crystal	case	theory	remark	ZPE correction to ΔH‡ (triplet surface, relative to separated reactants) [kJ/mol]
gas-phase oxygen transfer Rh(acac) + N2O → RhO(acac) + N2	acac: acetylacetonate	ωB97X-D3(BJ)	a ground state's spin is unsure	-1.6